DFT results

crystal; symmetry; system; method; remark; result
gas-phase electron–RuCl2Br collision process yielding the RuClBr⁺ fragment ion, a neutral Cl atom and 2 free electrons; -; -; CCSD(T)//ωB97X-D3(BJ); not checked against measurements; E_th (thermochemical, 0 K) 11.99 eV
Ge (Fd-3m) with Si on 1.56% of the Ge sites (6.8×10²⁰ cm⁻³); -; periodic array of neutral dopants, at the undoped r2SCAN lattice, no spin-orbit coupling, conduction band edge taken at L; TASK on r2SCAN geometries; not checked against measurements; "VBM shift upon doping, with host-core alignment -0.010 eV; remaining spectral weight at the top of the valence band 100 %; proportion of the VBM wavefunction residing on Si 0.9 %; ΔE_CBM (doped minus undoped, host cores aligned) 0.003 eV; band-unfolding weight of the CBM state 99 %; CBM weight on Si 1.4 %"
sandwich of non-crystalline SiO2 between molybdenum (110) slabs enriched in oxygen by 1.8 atoms per nm²; -; "O atom (bonded to 3 Mo at 2.00 to 2.10 Å; 1.2 Å outside the electrode's outer plane) in a stack"; PBEsol ΔSCF on r2SCAN geometries; "atoms' shifts narrowly missed their lab check; one small model of the interface; the stack has a lower, rebuilt form; the oxide's binding energies are probably too high"; O 1s XPS peak position in binding energy (E_F = 0, calibrated to one measured peak) 530.47 eV
the gas-phase dissociative ionization e⁻ + SbH2(SiH3) → SbH2 + SiH3⁺ + 2 e⁻; -; -; B2GP-PLYP-D3(BJ)//ωB97X-D3(BJ); not checked against measurements; E_th (thermochemical, 0 K) 10.46 eV
amorphous 5:1:6 indium-gallium-zinc oxide; -; "Zn atom (bonded to 4 O; 3.17 Å from the defect) at an O vacancy (charge +2; the missing O was bonded to 2 In and 1 Ga; nearest metals In at 2.2 Å, Ga at 2.5 Å, Zn at 3.2 Å, Zn at 3.3 Å and In at 3.3 Å)"; HSE06 on r2SCAN geometries; "such values missed their lab check; a learned potential made the glass; includes a lasting rearrangement of the glass"; QCC C_Q for Zn-67 26.8 MHz
amorphous MoO3 with 4.1 OH per nm² (a model of molybdenum's native oxide); -; "reaction Ru(dmpd)2 → C14H21Ru* + H* (by C-H scission; Ru(dmpd)2 = bis(2,4-dimethylpentadienyl)ruthenium), 1.46 nm² cell, gas at 10 Pa"; transition-state theory on optB88-vdW//r2SCAN+rVV10; "r2SCAN+rVV10 missed its lab check on sticking probabilities; a by-product's leaving isn't counted; a structure isn't fully relaxed; from a constrained structure, not a true saddle; includes a surface proton's move; its electronic state is in doubt; one patch of a glass that a learned potential made; the product can fall back, so it assumes a further step that takes 1 s; with estimated vibrations"; "log10(net TOF / s⁻¹) at 150 °C, without competing reactions -19.8; log10(net TOF / s⁻¹) at 250 °C, without competing reactions -16.8; log10(net TOF / s⁻¹) at 350 °C, without competing reactions -16.9; log10(net TOF / s⁻¹) at 450 °C, without competing reactions -17.1"
the reaction CHNH* → HCN* + H* on N-terminated ε-TaN(10-11); -; -; harmonic transition-state theory on RPBE//rev-vdW-DF2; -; "log10 k_fwd (s⁻¹) at 200 °C 2.2; log10 k_fwd (s⁻¹) at 300 °C 4.1; log10 k_fwd (s⁻¹) at 400 °C 5.5; base-10 logarithm of the per-site reverse rate constant in s⁻¹ at 300 °C and unit coverages 0.2"
Σ25 (710)[001] symmetric tilt grain boundary in fcc Al; -; -; LAK + Landauer transport; the same calculation in r2SCAN missed its lab check; "RA 0.285 fΩ m²; mean reflection coefficient for electrons 29.0 %; conductance per area from the Landauer formula 1.018 ×10¹⁵ S/m²"
orthorhombic Hf0.5Zr0.5O2 film between (001)-oriented tungsten electrodes, with 6.0 extra oxygen atoms per square nanometer; -; "O atom (bonded to 2 Zr at 2.02 to 2.04 Å and 1 W at 2.17 Å; 2.7 Å from the defect's centre; 2.1 Å into the orthorhombic Hf0.5Zr0.5O2 from the electrode's outer plane that the polarization points towards) at Cl on O's site (1.5 Å into the orthorhombic Hf0.5Zr0.5O2 from the electrode's outer plane that the polarization points towards) in a stack"; PBEsol ΔSCF on r2SCAN geometries; "atoms' shifts narrowly missed their lab check; one small model of the interface; the stack has a lower, rebuilt form; includes a wider rearrangement of the stack; the oxide's binding energies are probably too high"; O 1s XPS peak position in binding energy (E_F = 0, calibrated to one measured peak) 530.55 eV
an isolated pair of neutral Mn and Pt atoms; -; lowest electronic state found, classical scattering by the repulsive part of the potential, by centre-of-mass energy; scalar-relativistic PBE0; not checked against measurements; "diffusion cross section at 100 eV 4.16 Å²; diffusion cross section at 300 eV 2.71 Å²; diffusion cross section at 1000 eV 1.57 Å²; diffusion cross section at 3000 eV 0.872 Å²"
ruthenium monoaluminide; Pm-3m; under equibiaxial tensile strain in the (100) plane, relaxed along the normal; r2SCAN meta-GGA; "run without spin, though a magnetic state lies lower at the highest stress; past the first instability in r2SCAN"; "E_strain at 12% biaxial strain 350.7 meV/atom; E_strain at 14% biaxial strain 458.2 meV/atom; E_strain at 16% biaxial strain 571.9 meV/atom; E_strain at 18% biaxial strain 687.6 meV/atom"
bare Ag(111) following iodine adsorption, 10.4 × 10¹⁴ cm⁻² I added; -; surface unit cell of 0.86 nm²; rev-vdW-DF2//r2SCAN+rVV10; "a rebuilt layer, which a real surface needn't reach; r2SCAN+rVV10 missed its lab check on level shifts"; "work function 5.49 eV; work function change relative to the unmodified surface 0.75 eV"
adsorbate-free (111) surface of CoSi2 with Si/Co/Si as its top three atomic layers; -; "surface Si atom (bonded to 3 Co and 2 Si, and to C of the adsorbate; 0.1 Å above the adsorbate-free surface's top heavy atom; one of 2 alike) beside intact adsorbed CpH, surface concentration Γ = 0.91 nm⁻²"; r2SCAN ΔSCF on r2SCAN+rVV10 geometries; its lab check passed, but had no case like this; "BE(Si 2p3/2) relative to the Fermi edge with single-line experimental calibration 99.12 eV; Si 2p3/2 chemical shift referenced to the substrate's own Si 2p3/2 line -0.27 eV; Si 2p3/2 CLS in the initial-state approximation, relative to the substrate peak -0.27 eV; final-state (screening) contribution to the Si 2p3/2 binding energy shift from the substrate line 0.00 eV"
Al7GaN8; Cm; La_Ga defect, alloy with an ordered atomic arrangement; DD-RSH-CAM; -; "upper limit of the stable charge-state range 2 e; lowest charge state that is stable 0.00 e"
amorphous In-Zn oxide (In:Zn = 1:3); -; "O atom (bonded to 4 Zn; 3.21 Å from the defect) at interstitial H (charge +1; as a hydroxyl; nearest metals Zn at 2.1 Å, Zn at 2.4 Å, In at 2.6 Å, In at 2.7 Å and Zn at 2.7 Å)"; r2SCAN meta-GGA; "not checked against measurements; a learned potential made the glass; includes a lasting rearrangement of the glass; without the cell's charged background, about 0.2 eV higher per unit of positive charge; with the core hole its sign may differ"; "initial-state O 1s binding energy relative to the average for oxygen in the defect-free film 0.15 eV; O 1s binding energy shift in the initial-state approximation, relative to the same atom without the defect 0.37 eV"
LiNbO3-type lithium metatantalate; -; Mo_i defect; DD-RSH-CAM; "a lower state may be missing; the guest may have taken a host atom's site; this method missed its lab check on levels"; FWHM at 300 K of the luminescence from electron capture by a centre of charge +5 0.78 eV
gas-phase reaction SiHCl3 → SiCl2 + HCl; -; -; r2SCAN+rVV10//PBE0-D3(BJ); not checked against measurements; enthalpy change for the reaction at 298 K 246.2 kJ/mol
SiFCH3* on Si-terminated t-MoSi2(112); -; -; rev-vdW-DF2; this method missed its lab check; formation energy referenced to gas-phase CH4, SiH4, HF and H2 -1.58 eV
gas-phase dissociative electron attachment e⁻ + TaCl2(OMe) → TaCl(OMe)⁻ + Cl; -; -; B2GP-PLYP-D3(BJ)//ωB97X-D3(BJ); "not checked against measurements; a ground state's spin is unsure"; E_th (thermochemical, 0 K) 3.90 eV
(benzene)(1,3-cyclohexadiene)ruthenium adsorbed on hydroxylated monoclinic HfO2(-111), with 2.3 terminal OH and 2.3 bridging OH per nm²; -; 0.76 intact molecules per nm²; r2SCAN+rVV10; -; "surface preparation energy (distortion to the adsorption geometry) 0.09 eV; adsorbate contribution to the deformation energy 0.05 eV; interaction energy of the strained adsorbate and surface in the distortion/interaction analysis -1.08 eV; non-local van der Waals contribution to the adsorption energy -0.60 eV"
tetragonal rutile stannic oxide; -; Nb_Sn-In_Sn pair, charge 0, atom: In with 6 O at 2.10 to 2.25 Å, part of the defect; r2SCAN ΔSCF; such values missed their lab check, which had only other elements; "In 3d XPS chemical shift vs. In on the Sn site (q = -1) 0.79 eV; initial-state term of ΔE_B(In 3d) (reference: In on the Sn site, defect charge -1) 0.82 eV; In 3d XPS shift due to final-state effects (referenced to indium substituting for tin in the -1 charge state) -0.03 eV"
Ge dangling bond bonded to two Si atoms and one Ge atom near the interface between SiO2 and fully relaxed Si0.75Ge0.25(001); -; 0.9 Å into the Si0.75Ge0.25 from interface 1, total charge +1, reaction: Ge-H + H in a bond of the channel → bare Ge + H2; r2SCAN + transition-state theory with a kT/h prefactor; "one path at one site in one model; the same calculation in HSE06 missed its lab check"; "decadic logarithm of the forward rate constant in 1/s, corrected for zero-point energy, at 125 °C 2.1; decadic logarithm of the forward rate constant in 1/s, corrected for zero-point energy, at 400 °C 6.7; log10 k_−1 (k_−1 in s⁻¹, reverse step, ZPE-corrected) at 125 °C 10.9; log10 k_−1 (k_−1 in s⁻¹, reverse step, ZPE-corrected) at 400 °C 12.0"
gaseous HfCl3(Me-amd)⁻; -; doublet, anion of: trichloro(N,N'-dimethylacetamidinato)hafnium; ωB97X-D3(BJ); -; "Hirshfeld charge of the hafnium atom 0.59 e; minimum Hirshfeld charge on a single Cl atom -0.33 e; most positive Hirshfeld charge on a single Cl atom -0.30 e; Hirshfeld charge on the N,N'-dimethylacetamidinato ligand -0.63 e; spin population (Hirshfeld) of the hafnium atom 0.13; lowest Hirshfeld spin population on a single Cl atom 0.00"
α-Al2O3; R-3c; Au on Al's site, in its lowest form at each charge; HSE06 hybrid DFT; not checked against measurements; "formation enthalpy change ΔH_f of the defect (q = -2, E_F = E_VBM) at -1.5% hydrostatic volumetric strain 400 meV; formation enthalpy change ΔH_f of the defect (q = -2, E_F = E_VBM) at +1.5% hydrostatic volumetric strain -396 meV; strain-induced shift in formation energy under -2% in-plane biaxial strain on (001), q = -2, E_F = E_VBM 874 meV; strain-induced shift in formation energy under +2% in-plane biaxial strain on (001), q = -2, E_F = E_VBM -1274 meV; formation enthalpy change of the defect in charge state -2 with uniaxial loading along [100] to -1% strain, preferred orientation, Fermi energy at the valence-band edge 144 meV; formation enthalpy change of the defect in charge state -2 with uniaxial loading along [100] to +1% strain, preferred orientation, Fermi energy at the valence-band edge -232 meV"
Ni11Hf9; I4/m; relaxed using the r2SCAN functional; HSE06 hybrid DFT; -; "ballistic conductance per unit area across the (001) plane 0.305 ×10¹⁵ S/m²; ballistic conductance per unit area across the (100) plane 0.294 ×10¹⁵ S/m²; ballistic conductance per unit area across the (110) plane 0.291 ×10¹⁵ S/m²; ballistic conductance per unit area across the (101) plane 0.312 ×10¹⁵ S/m²; ballistic conductance per unit area across the (111) plane 0.309 ×10¹⁵ S/m²"
gaseous MoOI2⁺; -; doublet, cation of: diiodooxomolybdenum; ωB97X-D3(BJ); -; "Mo-O internuclear distance 1.620 Å; centre-to-ligand Mo–I distance 2.486 Å; I–Mo–I valence angle 112 degrees; ∠I–Mo–O 111 degrees"
reaction Ru(EtCp)(dmpd)(g) + 4 CH3CH2OH(g) → Ru(s) + 4 CH3CHO(g) + 7 C2H4(g); -; dmpd: 2,4-dimethylpentadienyl; ωB97M(2) with measured sublimation enthalpies; the same calculation in ωB97M-V missed its lab check; Δ_rH(298 K) 5.97 eV
niobium metal; Im-3m; free-standing [111] nanowire (d = 0.99 nm), periodic cell containing 12 atoms; PBEsol on rescaled r2SCAN geometries; "this method missed its lab check on elements' work functions; the relaxation wasn't fully converged"; work function 4.17 eV
the gas-phase dissociative electron attachment e⁻ + AsH2(vinyl) → AsH(vinyl)⁻ + H; -; -; ωB97M-V//ωB97X-D3(BJ); not checked against measurements; E_th (thermochemical, 0 K) 1.72 eV
the gas-phase reaction Ca(triaz)2 → Ca(triaz) + triaz; -; triaz: 1,3-diisopropyltriazenido; a collision-limit estimate on PBE0-D3(BJ); not checked against measurements; "log10 of an upper bound on the high-pressure rate constant in s⁻¹ at 200 °C -24.1; log10 of an upper bound on the high-pressure rate constant in s⁻¹ at 300 °C -16.2; log10 of an upper bound on the high-pressure rate constant in s⁻¹ at 400 °C -10.7"
gas-phase oxidative addition Rh(C2H4)(acac) + SiH4 → RhH(C2H4)(SiH3)(acac); -; acac: acetylacetonate; ωB97X-D3(BJ); the bond is only partly broken in the product; q(Rh) (Hirshfeld, product) 0.30 e
1T'-molybdenum(IV) telluride; -; r²SCAN geometry, b < a < c setting; HSE06 + Boltzmann transport with a constant mean free path; "not checked against measurements; without dispersion, so weakly bound layers or chains may lie too far apart; its Fermi surface is small, so slight doping could change this greatly"; "three-axis average of the transverse orbital MR at a field-mean free path product of 100 T nm 5.8 %; three-axis average of the transverse orbital MR at a field-mean free path product of 1000 T nm 160 %; longitudinal orbital MR (three-axis average, field × mean free path = 100 T nm) 0.88 %; longitudinal orbital MR (three-axis average, field × mean free path = 1000 T nm) 8.6 %"